Simulation summary

crystal; symmetry; theory; electronic DOS in a window of about ±0.4 eV centered on the Fermi energy [states/eV per atom]
triclinic As9Se4S2; P-1, no. 2; BEEF-vdW; 0.325